Compound & Case & Theory & Remark & Result \\
\hline
InAlP2 (P-4m2) with C on 6.25% of the Al sites (6.8×10²⁰ cm⁻³) & ordered alloy, periodic array of neutral dopants, at the undoped r2SCAN lattice, site symmetry m, no spin-orbit coupling & TASK on r2SCAN geometries & not checked against measurements; another form is close in energy, and other methods may prefer it & calculated mean energy of the second-lowest majority-spin impurity band in the gap (above the valence band edge) 2.20 eV; calculated bottom of the second-lowest majority-spin impurity band in the gap (above the valence band edge) 2.06 eV; calculated top of the second-lowest majority-spin impurity band in the gap (above the valence band edge) 2.31 eV; filling of the second-lowest majority-spin impurity band in the gap 0.0 %; share on C of the second-lowest majority-spin impurity band in the gap 16 %; share on C's neighbors of the second-lowest majority-spin impurity band in the gap 33 % \\
MgZnO2 (Pmc21) with Mo on 12.5% of the Zn sites (2.6×10²¹ cm⁻³) & ordered alloy, periodic array of neutral dopants, at the undoped r2SCAN lattice, site symmetry m, no spin-orbit coupling & DFT (r2SCAN) & not checked against measurements; the host is distorted throughout the cell; another form is close in energy, and other methods may prefer it; the valence band edge is ill-defined & calculated mean energy of the second-lowest majority-spin impurity band in the gap (above the valence band edge) 2.06 eV; calculated bottom of the second-lowest majority-spin impurity band in the gap (above the valence band edge) 2.01 eV; calculated top of the second-lowest majority-spin impurity band in the gap (above the valence band edge) 2.13 eV; filling of the second-lowest majority-spin impurity band in the gap 100 %; share on Mo of the second-lowest majority-spin impurity band in the gap 69 %; share on Mo's neighbors of the second-lowest majority-spin impurity band in the gap 15 % \\